{"compound": "Ba₂HgSbBi", "space_group": "Cmc2₁", "system": "under biaxial strain of +1.5% in the (001) plane", "method": "SevenNet-l3i5 (machine-learned potential)", "strain energy per atom [meV/atom]": -2.622, "average in-plane stress (tensile positive) [GPa]": -0.202}